| formula | symmetry | functional | volume [Å³ per atom] |
|---|---|---|---|
| SnPbO2Se | I4mm | GGA-PBEsol | 17.5 |
| AlAg2Mg | Fm-3m | GGA-PBE | 17.3 |